Simulation summary

Within HSEsol, a free-standing 2D crystal of SrH$_2$S$_2$ (P$\bar{3}$m1) (4 monolayers) is found to have an electron affinity χ of 1.21 eV.

A (10$\bar{1}$0) slab of Sn$_2$SrSe$_3$ (P$\bar{3}$m1) (t$_{film}$ = 3.7 Å) was studied in HSEsol, where its electron affinity χ equals 3.99 eV.

Within DFT (PBEsol), a (100) slab of ordered Hg$_{0.2}$Zn$_{0.8}$Te (I$\bar{4}$m2) (t$_{film}$ = 6.5 Å) is found to have an electron affinity χ of 3.77 eV.

A sheet of ZrSnSe4 (Imm2) (2 layers) was studied in vdW-DF-cx (remark: doubtful), where its electron affinity χ equals 5.38 eV.

A (11$\bar{2}$0) slab of AgF$_2$H (R$\bar{3}$m) (t$_{film}$ = 3.7 Å) was studied in DFT (PBEsol), where its electron affinity χ equals 3.94 eV.

Within WC, a (11$\bar{2}$0) slab of Ga$_3$BN$_2$P$_2$ (P3m1) (t$_{film}$ = 5.0 Å) is found to have an electron affinity χ of 4.40 eV.

Within HSEsol, a (11$\bar{2}$0) slab of CsGeSbBr$_6$ (P312) (t$_{film}$ = 10.8 Å) is found to have an electron affinity χ of 3.63 eV.

Within N12, the (100) BeHgZn3Te5 surface (Imm2, orthorhombic) (film 4.3 angstroms in thickness) is found to have an electron affinity χ of 3.00 eV.

A (0001) slab of cadmium oxide (P6$_3$/mmc) (t$_{film}$ = 11.8 Å) was studied in DFT (r2SCAN), where its electron affinity χ equals 4.73 eV.

A (001) slab of OsSrO$_3$ (C2/m) (t$_{film}$ = 16.4 Å) was studied in DFT (LDA), where its electron affinity χ equals 3.97 eV.

Within PBEsol+D3(BJ), a (11$\bar{2}$0) slab of BiLaCa$_2$O$_6$ (R$\bar{3}$) (t$_{film}$ = 9.0 Å) is found to have an electron affinity χ of 3.70 eV.

A free-standing 2D crystal of Rh$_2$BaF$_{12}$ (P$\bar{1}$) (2 monolayers) was studied in HISS, where its electron affinity χ equals 8.49 eV.

Within DFT (PBEsol), the (010) surface of BeZnS2 (Cm) (3.6 Å film) is found to have an electron affinity χ of 2.78 eV.

Within hybrid DFT (HSE06), a (11$\bar{2}$0) slab of magnesium hexafluorostannate (R$\bar{3}$) (t$_{film}$ = 8.0 Å) is found to have an electron affinity χ of 3.98 eV.

A (100) slab of ordered Mg$_{0.5}$Hg$_{0.5}$Te (Pmn2$_1$) (t$_{film}$ = 11.5 Å) was studied in hybrid DFT (HSE06), where its electron affinity χ equals 3.77 eV.

A slab cut parallel to the (001) plane of AgBS$_2$ (thickness ≈ 9 Å, indices referred to the ordered cell) was studied in DFT (PBEsol), where its electron affinity χ equals 4.26 eV.

O substituting for S in a sheet of BiSF (14.3% O) was studied in HSEsol (remark: doubtful), where its electron affinity χ equals 4.95 eV.

A sheet of InCrS3 (Cmc21) (1 layer) was studied in rVV10, where its electron affinity χ equals 4.96 eV.

A free-standing 2D crystal of SnLiBr$_3$ (Cmc2$_1$) (1-layer-thick film) was studied in HSE12, where its electron affinity χ equals 3.28 eV.

Within mBEEF, a (010) slab of AlGa$_2$NAs$_2$ (Cm) (t$_{film}$ = 5.6 Å) is found to have an electron affinity χ of 4.51 eV.

A (001) slab of MoSc$_2$O$_6$ (P4$_2$/mnm) (t$_{film}$ = 13.9 Å) was studied in SCAN+rVV10, where its electron affinity χ equals 2.47 eV.

A (11$\bar{2}$0) slab of HgSbP (P3m1) (t$_{film}$ = 7.7 Å) was studied in PBEsol+D3, where its electron affinity χ equals 4.11 eV.

A free-standing 2D crystal of neptunyl fluoride (R$\bar{3}$m) (3 monolayers) was studied in rVV10+SOC, where its electron affinity χ equals 7.43 eV.

The (010) surface of CuCd2GaS4 (Cm) (5.8 Å film) was studied in DFT (LDA), where its electron affinity χ equals 4.29 eV.